Calculated properties

* Ca4PdO6 in R-3c, -1.2% biaxial strain in the (0001) plane: DFT (PBE) atomic volume 13 A^3/atom
* anti-Ruddlesden-Popper Sr₄P₂O in I4/mmm: HSE06@PBE computed minimum vertical band gap 2.131 eV
* GaF₃ in R3̄c, at the lattice parameters of AlF₃: DFT (PBE) (remark: without LO-TO splitting) highest-frequency Γ mode without LO–TO splitting 639 1/cm
* TiSnO₄ in Pnc2, uniaxial strain ∥ [010]: -1.6%: DFT (PBE) lowest zone-center optical phonon frequency (negative if imaginary) 144.9 1/cm, mean electronic dielectric constant ε∞ 5.571, isotropically averaged refractive index n(λ → ∞) 2.360
* AlN in Fm-3m: DFT (PBEsol) mean electronic dielectric constant ε∞ 5.087, isotropically averaged refractive index n(λ → ∞) 2.255, optical anisotropy Δn (ne − no) 0.000; vs observed: AlN (P63mc): electronic permittivity = 4.6, refractive index = 2.1 (infrared)
* K3TaNb2O9 in Cm, +1% biaxial strain in the (001) plane: SevenNet-0 (machine-learned potential) atomic volume 14 A^3/atom
* ordered Sc₀.₅In₀.₅N in P4/mmm, uniaxial strain ∥ [110]: +0.5%: GW (G0W0 from PBE) computed band-gap energy 0.9 eV
* IrCo₂NiAl₄ in Pmmm: DFT (PBE) computed band-gap energy 0.0 eV
* Hf₂Nb₂Mo₂C₅ in Cm, +0.8% equibiaxial strain in (001): DFT-LDA density of electronic states g(E) within roughly 0.4 eV on either side of the Fermi level 0.358 states/eV per atom
* NiMoAl₁₀ in P312, -1.5% equibiaxial strain in (0001): DFT (PBE) atomic volume 15 A^3/atom
* Heusler Co₂FeSi: MACE-MPA-0 (machine-learned potential) (remark: without LO-TO splitting) highest-frequency Γ mode without LO–TO splitting 290 1/cm
* Mg₂GeO₂Se₂ in Cm, uniaxially strained by -4.5% along [010], zero transverse strain: DFT (PBEsol) E(ε) − E(0) 12.13 meV atom⁻¹, uniaxial tensile stress (negative in compression) -4.020 GPa
* In3Ga2AlP6 in Cm: PBE+D3 CBM effective mass 0.19 m₀
* Sc₂MgHfO₆ in R3̄, external pressure of 3 GPa: PBE0+D3(BJ) computed band-gap energy 7.0 eV
* Ag₂AuIn₃Sn₂ in Pm: TPSS (remark: doubtful: it includes the strain energy of another functional's geometry) enthalpy of formation 0.0 eV per atom
* ScZr₃Al₁₂ in P4mm: MACE-MPA-0 (machine-learned potential) enthalpy of formation -0.5 eV per atom
* SnSi₂ in I4̄m2, -2.25% equibiaxial strain in (001): DFT (PBEsol) strain component in the direction normal to (001) 1.942 %
* InGaAsBi in R3m: DFT-LDA enthalpy of formation -0.1 eV per atom
* Sr₃HfTi₂O₉ in P4/mmm: DFT (PBE) CBM effective mass 0.66 m₀
* HfNbN₂ in P6̄m2: DFT (PBEsol) density of electronic states g(E) within roughly 0.2 eV on either side of the Fermi level 0.336 states/eV per atom, mean Fermi velocity ⟨vF⟩ 4.708 10⁵ m/s
* Sn3ZnO4 in Pmm2, Pmm2 order with 35% unlike pairs: DFT-LDA atomic volume 17 A^3/atom
* NaScMn₄As₄ in C2/m, +1% equibiaxial strain in (010): DFT (PBEsol) density of electronic states g(E) within roughly 0.2 eV on either side of the Fermi level 0.627 states/eV per atom, degree of spin polarisation around EF -22.65 %, maximum site-projected spin moment 1.943 Bohr magnetons, E(ε) − E(0) 1.076 meV atom⁻¹, avg. in-plane stress (+ = tension) 0.972 GPa
* ordered Mg₀.₅Zn₀.₅O in P4/mmm, -1.5% equibiaxial strain in (001): DFT (PBEsol) (remark: without LO-TO splitting) highest-frequency Γ mode without LO–TO splitting 478 1/cm
* NbMo₃ in C2/m, ordered, space group R3̄m: SevenNet-0 (machine-learned potential) relative energy vs. P2/m ordering 8.743 meV atom⁻¹
* MnFe₂Ni₃ in P4/mmm: DFT (PBE) density of electronic states g(E) within roughly 0.2 eV on either side of the Fermi level 1.045 states/eV per atom, degree of spin polarisation around EF 12.74 %, maximum site-projected spin moment 2.656 Bohr magnetons
* ordered Zr₀.₅Ti₀.₅O₂ in Cmmm, (100) biaxial strain, ε∥ = +1.6%, ε⊥ = 0: PET-OMAD-S (machine-learned potential) E(ε) − E(0) 9.755 meV atom⁻¹, avg. in-plane stress (+ = tension) 8.197 GPa
* ordered W₀.₂₅Mo₀.₇₅S₂ in Imm2, +0.8% equibiaxial strain in (010): PBE+D3(BJ) hole eff. mass (directional harmonic avg.) 0.664 m₀, E(ε) − E(0) 1.777 meV atom⁻¹, avg. in-plane stress (+ = tension) 2.238 GPa
* Sn₂ZnO₃ in Cmm2: r2SCAN+D3(BJ) hole eff. mass (directional harmonic avg.) 0.390 m₀
* Pt₂NiGe₂ in Amm2: MACE-MPA-0 (machine-learned potential) bulk modulus B 154 GPa
* ordered SnTi₀.₅Zr₀.₅O₃ in P4/mmm: DFT-LDA (remark: doubtful: it includes the strain energy of another functional's geometry) enthalpy of formation -2.6 eV per atom
* ordered Ge₀.₂₅Si₀.₇₅ in P3m1, -1% equibiaxial strain in (101̄0): Tersoff (force field) atomic volume 20 A^3/atom
* Na2Be3S4 in P-6m2: HSE06@PBE computed minimum vertical band gap 3.462 eV